First-principles data

Compound, System, Theory, Remark, "C 1s core-level binding energy (CLBE, from the surface's pre-adsorption vacuum level, aligned to one measured peak) [eV]"
amorphous SiO₂ bearing 4.1 OH groups per square nanometer, "C atom (in a molecule with no bond to the surface; bonded to H, 2 C and Hf; one of 10 alike) of intact adsorbed HfCp2Cl2, adsorbed at a surface density of 0.69 × 10¹⁴ per cm²", PBEsol ΔSCF on r2SCAN+rVV10 geometries, "its lab check passed, but had no case like this; one small patch, and a learned potential made the glass; the surface is metastable, as it has a lower form", 290.11